First-principles data

a-ZrO₂, reaction Zr-O + H2 → Zr-H + H-O of one molecule with one Zr-O bond, at one 2.13 Å bond picked as typical, with the attacked Zr bonded to 6 O, and the leaving O to 3 Zr at angles of 110° and 143° to the bond; r²SCAN+rVV10 (remark: not checked against measurements; a learned potential made the glass; other bonds change too; the search is unsure in glasses with a metal); energy of the unreacted molecule adjacent to the bond vs. the isolated molecule and guest-free glass 1.48 eV
amorphous indium gallium zinc oxide (In:Ga:Zn = 2:1:1 in atomic ratio) with interstitial hydrogen, mean over samples; DD-PBE0 (remark: a learned potential made the glass; not checked against measurements); thermodynamic transition level (+1/-1) below EC (most favorable site per charge state, only hydride configurations at q = -1) -0.65 eV
bare Mo(110), Mo(C6H6)2 adsorbed, 1.12 nm² cell; transition-state theory on optB88-vdW//r²SCAN+rVV10 (remark: not checked against measurements; a structure isn't fully relaxed; crowded by its periodic images; the adsorbed molecule has a nearly broken bond); Arrhenius activation energy of molecular desorption at 250 °C 3.87 eV; 150 °C rate constant for desorption as the intact molecule, as log10(k/s⁻¹) -28.2; 250 °C rate constant for desorption as the intact molecule, as log10(k/s⁻¹) -19.4; 350 °C rate constant for desorption as the intact molecule, as log10(k/s⁻¹) -13.4; 450 °C rate constant for desorption as the intact molecule, as log10(k/s⁻¹) -9.1
p(2×2) asymmetric-dimer reconstruction of clean Si(100), C atom (bonded to 3 H and N; C-N 1.48 Å; one of 5 alike) of intact adsorbed HfCp(NMe2)3, coverage 0.85 per nm²; r²SCAN ΔSCF on r²SCAN+rVV10 geometries (remark: its lab check passed, but had no case like this; partly dissociated, with a bond stretched by over 18%); C 1s core-level binding energy (CLBE, from the surface's pre-adsorption vacuum level, aligned to one measured peak) 291.15 eV
the fcc Rh(111) / C40 VSi2(0001) junction, listed from the bottom up, matched at 3:1 surface cells, strained by up to 1.4%, close-packed rows parallel; DFT (r2SCAN) (remark: an idealized interface); net Bader charge of the lower Rh normalized to interface area -7.0 e/nm²; net Bader charge per area of the upper VSi₂ 7.0 e/nm²
Ca-Zr co-doped wurtzite AlN with 25% Ca and 25% Zr on the cation sites, stress-free, one quasi-random Al24Ca12Zr12N48 cell, single domain; hybrid DFT (HSE06) (remark: not checked against measurements); piezoelectric coefficient e33 2.78 C/m²; piezoelectric coefficient e31 -0.51 C/m²; piezoelectric coefficient e15 -0.27 C/m²; effective e31 of a clamped film -2.55 C/m²
germanium [#227], interstitial Ag at the coherent twin boundary on (111), charge +1, relative to its lowest site in the bulk; PBEsol on rescaled r²SCAN geometries (VASP) (remark: not checked against measurements); E_site at d = 0.0 Å from the fault center (next to 6 Ge) -0.167 eV
α-cristobalite SiO2(101) with 4.9 single silanols per nm², etch step (*O)3Ti(OH) + HCl(g) → (*O)3TiCl + H2O(g) (HCl replacing OH; Ti in place of the reacting Si atom), 1.63 nm² cell; HSE06-D3(BJ)//r²SCAN+rVV10 with a ωB97M-V cluster correction (remark: not checked against measurements); binding energy of the reactant to the surface (negative if bound) -0.34 eV; reaction energy ΔEr (free reactants → free products) -0.26 eV; reaction energy from separated reactants to adsorbed products -0.84 eV; E_des of the gaseous product 0.59 eV